dangling bond of N3≡Ga• type near the SiO2 interface with both polar faces of Al0.25Ga0.75N, 0.6 Å into the Al0.25Ga0.75N from interface 1, the metal face, (0001), of Al0.25Ga0.75N against SiO2, total charge 0, reaction: among the atoms of Ga• + HF, a step that breaks O-H and forms O-H
functional: r2SCAN
remark: one path at one site in one model; the reactants have a lower arrangement; not checked against measurements
E_IS − E(DB⁰) − E(HF, gas): -1.02 eV

a Si dangling bond (backed by three O) near the interface of SiO2 on the polar faces of 4H-SiC, 4.6 Å into the amorphous SiO2 from interface 1, the Si face, (0001), of 4H-SiC against SiO2, total charge 0, reaction: Si• + HF → Si-F + H
functional: LC-ωPBE
remark: one path at one site in one model; the released atom ends up bonded, not free; an end point may not be fully relaxed; the reactants have a lower arrangement; not checked against measurements
E_IS − E(DB⁰) − E(HF, gas): -0.06 eV

threefold-coordinated Si atom bonded to two Si and one O, close to the HfSiO4/Si(001) interface, 0.6 Å into the Si from interface 2, the lower (001) face of Si against HfSiO4, total charge 0, reaction: Si• + HF → Si-F + H
functional: r2SCAN+rVV10
remark: one path at one site in one model; the released atom ends up bonded, not free; not checked against measurements
E_IS − E(DB⁰) − E(HF, gas): -0.51 eV
energy of the final state with respect to the neutral dangling bond plus free HF: -1.20 eV
reaction energy from isolated reactants to isolated products: -0.17 eV

a Si dangling bond (backed by three Si) near the interface of Al2O3 on Si(001), 0.5 Å into the Si from interface 2, the lower (001) face of Si against Al2O3, total charge 0, reaction: Si• + HF → Si-F + H
functional: RPBE
remark: one path at one site in one model; the released atom ends up bonded, not free; an end point may not be fully relaxed; not checked against measurements
E_IS − E(DB⁰) − E(HF, gas): 0.10 eV
reaction energy from isolated reactants to isolated products: 0.35 eV

Si DB (back bonds: 2 Ge, 1 Si) near the HfO2/SiO2/Si0.75Ge0.25(001) interface (Si0.75Ge0.25 pseudomorphic to Si), 0.6 Å into the Si0.75Ge0.25 from interface 4, the lower (001) face of Si0.75Ge0.25 against SiO2, total charge 0, reaction: Si• + HF → Si-F + H
functional: RPBE
remark: one path at one site in one model; the released atom ends up bonded, not free; not checked against measurements
E_IS − E(DB⁰) − E(HF, gas): 0.40 eV
energy of the final state with respect to the neutral dangling bond plus free HF: 0.35 eV
reaction energy from isolated reactants to isolated products: 0.96 eV

near-interface Si dangling bond backed by three O, SiO2 on Si0.5Ge0.5(001) strained to Si, 3.6 Å into the amorphous SiO2 from interface 2, total charge 0, reaction: Si• + HF → Si-F + H
functional: r2SCAN+rVV10
remark: one path at one site in one model; the released atom ends up bonded, not free; not checked against measurements
E_IS − E(DB⁰) − E(HF, gas): -0.58 eV
reaction energy from isolated reactants to isolated products: -1.10 eV

threefold-coordinated Ge atom bonded to two Ge and one O, close to the Al2O3/Ge(001) interface, 0.3 Å into the Ge from interface 2, the lower (001) face of Ge against Al2O3, total charge 0, reaction: Ge• + HF → Ge-F + H
functional: HISS
remark: one path at one site in one model; the released atom ends up bonded, not free; the start is hardly a minimum; not checked against measurements
E_IS − E(DB⁰) − E(HF, gas): 0.13 eV